Compound	Symmetry	System	Method	Remark	E_form [eV per atom]
NbW₃Te₆S₂	-	freestanding sheet	SevenNet-0 (machine-learned potential)	-	-0.4
Mg₂Cd₂Se₃Te	P3m1	-	RPBE	doubtful: it includes the strain energy of another functional's geometry	-0.9